tetragonal Li8Mg intermetallic (I4/mmm, #139) was studied in r2SCAN, where its density equals 0.71 g cm⁻³, its decomposition energy ΔEd (compound minus competing phases) equals 4 meV/atom, its cohesive energy per atom equals 1.60 eV per atom and its total density of states (TDOS) at EF equals 0.43 per eV per atom.

cubic VMnCoGa intermetallic (P-43m, #215) was studied in r2SCAN, where its density equals 7.92 g cm⁻³, its decomposition energy ΔEd (compound minus competing phases) equals 53 meV/atom, its cohesive energy per atom equals 4.13 eV per atom and its total density of states (TDOS) at EF equals 0.52 per eV per atom.

Experiment gives BaNd2S4 (CaFe2O4 type, Pnma) a density of 4.83 g/cm³ (X-ray density). Within r2SCAN+rVV10, tetragonal barium neodymium sulfide (BaNd2S4) (I-42d, #122) is found to have a density of 5.38 g cm⁻³ and a decomposition energy ΔEd (compound minus competing phases) of 33 meV/atom.

Within r2SCAN+rVV10, Sc3PbN (Pm-3m) (no spin) is found to have a density of 6.68 g cm⁻³, a cohesive energy per atom of 5.34 eV per atom and a total density of states (TDOS) at EF of 0.611 per eV per atom.

Measurements on CdGa2Se4 (I-4) find a density of 5.32 g/cm³ (defect chalcopyrite). Within r2SCAN, defect chalcopyrite CdGa2Se4 (I-4) is found to have a density of 5.16 g cm⁻³, a decomposition energy ΔEd (compound minus competing phases) of -19 meV/atom and a cohesive energy per atom of 3.16 eV per atom.

trigonal HgBi2 intermetallic (P-3m1, #164) was studied in r2SCAN+rVV10, where its density equals 10.64 g cm⁻³, its decomposition energy ΔEd (compound minus competing phases) equals 59 meV/atom, its cohesive energy per atom equals 1.86 eV per atom and its total density of states (TDOS) at EF equals 0.28 per eV per atom.

orthorhombic Y3AsSe2 (Immm, #71) was studied in r2SCAN, where its density equals 5.71 g cm⁻³, its decomposition energy ΔEd (compound minus competing phases) equals -1 meV/atom, its cohesive energy per atom equals 5.38 eV per atom and its total density of states (TDOS) at EF equals 0.39 per eV per atom.

Within r2SCAN+rVV10, tetragonal rubidium gold iodide (Rb5AuI4) (I4/mmm, #139) is found to have a density of 3.98 g cm⁻³, a decomposition energy ΔEd (compound minus competing phases) of 29 meV/atom and a cohesive energy per atom of 2.77 eV per atom.

Nd2Ni2Cl (P63/mmc) was studied in r2SCAN, where its density equals 6.57 g cm⁻³, its decomposition energy ΔEd (compound minus competing phases) equals -39 meV/atom and its total density of states (TDOS) at EF equals 0.87 per eV per atom.

Within r2SCAN+U, triclinic gadolinium copper oxide (Gd3CuO6) (P-1, #2) is found to have a density of 7.84 g cm⁻³ and a decomposition energy ΔEd (compound minus competing phases) of 27 meV/atom.

hexagonal SrCuBi intermetallic (P6_3/mmc, #194) was studied in PBEsol, where its density equals 7.46 g cm⁻³, its decomposition energy ΔEd (compound minus competing phases) equals 49 meV/atom and its total density of states (TDOS) at EF equals 0.05 per eV per atom.

cubic NpPd7 intermetallic (Fm-3m, #225) was studied in r2SCAN, where its density equals 12.64 g cm⁻³, its decomposition energy ΔEd (compound minus competing phases) equals 15 meV/atom, its cohesive energy per atom equals 4.54 eV per atom and its total density of states (TDOS) at EF equals 0.31 per eV per atom.

monoclinic copper mercury selenide (CuHg2Se3) (Cc, #9) was studied in r2SCAN, where its density equals 7.49 g cm⁻³, its decomposition energy ΔEd (compound minus competing phases) equals 29 meV/atom and its total density of states (TDOS) at EF equals 0.49 per eV per atom.

Within r2SCAN+U, monoclinic sodium vanadium oxide (NaV2O4) (C2/c, #15) is found to have a density of 3.77 g cm⁻³ and a decomposition energy ΔEd (compound minus competing phases) of 37 meV/atom.

orthorhombic magnesium beryllium selenide (MgBe2Se3) (Cmc2_1, #36) was studied in r2SCAN+rVV10, where its density equals 3.93 g cm⁻³, its decomposition energy ΔEd (compound minus competing phases) equals 39 meV/atom and its cohesive energy per atom equals 4.03 eV per atom.

orthorhombic ThRh2In2 intermetallic (Cmc2_1, #36) was studied in r2SCAN, where its density equals 10.45 g cm⁻³, its decomposition energy ΔEd (compound minus competing phases) equals 7 meV/atom, its cohesive energy per atom equals 5.03 eV per atom and its total density of states (TDOS) at EF equals 0.42 per eV per atom.

Within r2SCAN, orthorhombic Cu2SiTe2S (Cmc2_1, #36) is found to have a density of 5.37 g cm⁻³, a decomposition energy ΔEd (compound minus competing phases) of 91 meV/atom and a cohesive energy per atom of 3.52 eV per atom.

orthorhombic holmium copper sulfide (Ho2CuS) (Cmcm, #63) was studied in HSE06, where its density equals 8.37 g cm⁻³ and its decomposition energy ΔEd (compound minus competing phases) equals -20 meV/atom.

Ga3O3N (R-3m) was studied in r2SCAN+rVV10, where its density equals 6.33 g cm⁻³, its decomposition energy ΔEd (compound minus competing phases) equals 42 meV/atom and its cohesive energy per atom equals 4.90 eV per atom.

tetragonal Nb5Ga3 intermetallic (I4/mcm, #140) was studied in PBEsol, where its density equals 8.50 g cm⁻³, its decomposition energy ΔEd (compound minus competing phases) equals 8 meV/atom and its total density of states (TDOS) at EF equals 0.59 per eV per atom.

Within r2SCAN, monoclinic Na2Mg2Si5O13 (C2/m, #12) is found to have a density of 2.84 g cm⁻³, a decomposition energy ΔEd (compound minus competing phases) of 35 meV/atom and a cohesive energy per atom of 5.88 eV per atom.

MgZnS2 (Pna21) was studied in r2SCAN+rVV10, where its density equals 3.05 g cm⁻³, its decomposition energy ΔEd (compound minus competing phases) equals 38 meV/atom and its cohesive energy per atom equals 3.71 eV per atom.

monoclinic potassium indium chromium oxide (KInCr2O8) (C2/m, #12) was studied in r2SCAN, where its density equals 3.31 g cm⁻³, its decomposition energy ΔEd (compound minus competing phases) equals -49 meV/atom and its cohesive energy per atom equals 4.68 eV per atom.

trigonal Ca2RhZn6 intermetallic (P-3m1, #164) was studied in r2SCAN, where its density equals 5.95 g cm⁻³, its decomposition energy ΔEd (compound minus competing phases) equals 36 meV/atom, its cohesive energy per atom equals 2.39 eV per atom and its total density of states (TDOS) at EF equals 0.37 per eV per atom.

TiCu3Al2 (P63/mmc) was studied in r2SCAN, where its density equals 6.00 g cm⁻³, its decomposition energy ΔEd (compound minus competing phases) equals 43 meV/atom, its cohesive energy per atom equals 4.20 eV per atom and its total density of states (TDOS) at EF equals 0.50 per eV per atom.

In experiments on Nb2BN (Cmcm), the density is 7.85 g/cm³ (orthorhombic, powder, X-ray density, nitrogen-deficient Nb2BN(1-x), X-ray diffraction). Within PBEsol, Nb2BN (Cmcm) is found to have a density of 8.06 g cm⁻³, a decomposition energy ΔEd (compound minus competing phases) of 13 meV/atom and a total density of states (TDOS) at EF of 0.28 per eV per atom.

In experiments on BaCa2Si3O9 (P-1), the density is 3.67 g/cm³ (walstromite, given as specific gravity). Within r2SCAN, walstromite (BaCa2Si3O9) is found to have a density of 3.71 g cm⁻³, a decomposition energy ΔEd (compound minus competing phases) of -8 meV/atom and a cohesive energy per atom of 6.33 eV per atom.

Within r2SCAN, tetragonal CaAlGeH (P4/nmm, #129) is found to have a density of 3.37 g cm⁻³, a decomposition energy ΔEd (compound minus competing phases) of 27 meV/atom and a cohesive energy per atom of 3.51 eV per atom.

monoclinic indium selenide (In6Se7) (P2_1/m, #11) was studied in r2SCAN+rVV10, where its density equals 6.16 g cm⁻³, its decomposition energy ΔEd (compound minus competing phases) equals 16 meV/atom and its cohesive energy per atom equals 3.32 eV per atom.

Within r2SCAN, rhombohedral bismuth scandium telluride (BiSc4Te3) (R-3m, #166) is found to have a density of 6.18 g cm⁻³, a decomposition energy ΔEd (compound minus competing phases) of 62 meV/atom, a cohesive energy per atom of 4.32 eV per atom and a total density of states (TDOS) at EF of 0.63 per eV per atom.

orthorhombic Ce3Os intermetallic (Pnma, #62) was studied in r2SCAN, where its density equals 8.97 g cm⁻³, its decomposition energy ΔEd (compound minus competing phases) equals 17 meV/atom, its cohesive energy per atom equals 5.15 eV per atom and its total density of states (TDOS) at EF equals 1.74 per eV per atom.

cubic Fe2TiIn intermetallic (Fm-3m, #225) was studied in revTPSS, where its density equals 8.48 g cm⁻³ and its total density of states (TDOS) at EF equals 0.85 per eV per atom.